compound & case & functional & remark & average length of the stretching bonds [Å] \\
\hline
alpha-cristobalite SiO$_{2}$ (101) surface carrying 4.9 × 10¹⁴ single silanols/cm² & band of the O-H stretch of hydrogen-bonded OH bonded to Si (one mode per cell) at the reacting site before the step O-MoCl3(OH)* + H2O → O-MoCl2(OH)2* + HCl (earlier: MoCl5 binds at O-H and loses Cl as HCl, then H2O replaces the grafted group's Cl with OH, releasing HCl), cell covering 1.6 square nanometres & rev-vdW-DF2 & - & 0.982 \\
Si(001)-(2×1) slab with the remaining surface sites passivated by hydrogen & band of the antisymmetric Ge-H stretch of GeH3 bonded to Ge (mixed with the antisymmetric Ge-H stretch of GeH3 bonded to Si; 2 modes per cell) at the reacting site after the step Ge2H6(g) → GeH3* + GeH3* (at the two atoms of one dimer (bare Si and bare Ge)), cell covering 2.4 square nanometres & rev-vdW-DF2 & the product may have lower forms & 1.541 \\